compound & symmetry & method & average energy of a set of vacancies [eV] \\
\hline
Ti6Ru6OsAl & C2/m & r²SCAN & 3.31 \\
ScNiSi2 & Cmcm & r²SCAN+rVV10 & 1.72 \\
Ti2Ge3Si & Pmma & r²SCAN & 0.56 \\
Ca2ZnAl2GeSi2 & P3m1 & r²SCAN & 1.93 \\
Co$_{24}$Al$_5$ & I-43m, cubic & r²SCAN & 1.16 \\
ScZrMnAl$_3$ & R3m, rhombohedral & r²SCAN & 2.14 \\
CeCuSi & P6$_3$/mmc, hexagonal & r²SCAN & 2.11 \\
YIrAl$_2$ & Cmcm, orthorhombic & r²SCAN & 2.10 \\
NdCuSi & P63/mmc & r²SCAN & 2.11 \\
Sc2CuAl3 & R-3m & r²SCAN & 1.74 \\
CaOs$_2$Ge$_2$ & I4/mmm, tetragonal & r²SCAN & 1.76 \\
SrDy$_3$Si$_4$ & P2$_1$/m, monoclinic & r²SCAN & 1.73 \\
BaMgGa & P4/nmm, tetragonal & r²SCAN & 1.30 \\
W$_7$Mo & Im-3m, cubic & r²SCAN & 3.50 \\
SrY$_3$Si$_4$ & Pmmn, orthorhombic & r²SCAN+rVV10 & 1.72 \\
ThRu$_2$Ge$_2$ & I4/mmm, tetragonal & r²SCAN & 2.41 \\
Ti2Al5Si & P-4m2 & r²SCAN & 1.75 \\
Zr3Ti7Si6 & P-62m & r²SCAN & 2.69 \\
Hf$_3$OsSi$_3$ & Cmcm, orthorhombic & r²SCAN & 2.30 \\
L12 TaRh3 & Pm-3m & r²SCAN & 2.77 \\
Ca$_4$MgSn$_3$ & I4/mcm, tetragonal & r²SCAN & 1.14 \\
V$_6$MoTc$_2$ & C2/m, monoclinic & r²SCAN & 3.56 \\
Ti$_4$CoBe$_3$ & R-3m, rhombohedral & r²SCAN & 1.41 \\
γ''-NbNi3 & I4/mmm & r²SCAN & 1.73 \\
V$_2$Ni$_7$ & C2/m, monoclinic & r²SCAN & 1.84 \\
Ti$_2$Mo$_2$Tc & R-3m, rhombohedral & r²SCAN & 3.39 \\
Ca3AlGe2 & Pnma & r²SCAN & 1.15 \\
ScPtAl & Pnma, orthorhombic & HSEsol & 2.12 \\
Nb$_2$Mo$_2$MnBeAlSi & P4/mbm, tetragonal & r²SCAN & 2.61 \\
Li$_5$Zr$_6$PtCu$_{24}$ & P-4m2, tetragonal & PBEsol & 1.27 \\
MoIr$_2$ & Cmcm, orthorhombic & r²SCAN & 2.73 \\
SmThGe2 & Amm2 & r²SCAN & 1.96 \\